[r2SCAN-D4] Cu at the Al site of OFF-type silica containing 4 Ge: CO binding energy (BE) = 147 kJ/mol, N2 binding energy (BE) = 71.5 kJ/mol, CO2 binding energy (BE) = 44.7 kJ/mol, pore limiting diameter = 5.8 angstrom